PBEsol ΔSCF on r²SCAN+rVV10 geometries predicts that a surface Al atom (bonded to 5 O, and to N of the adsorbate; 1.9 Å below the adsorbate-free surface's top heavy atom) beside intact adsorbed HNEtMe on amorphous Al2O3 surface with OH at an areal density of 7.2 nm⁻² (0.90 nm⁻² coverage) (remark: one small patch, and a learned potential made the glass; the surface is metastable, as it has a lower form; its calibration, in a metal, may not carry over) has a core-level Al 2p3/2 binding energy (from the vacuum level of the adsorbate-free surface, calibrated to one measured line) of 79.36 eV.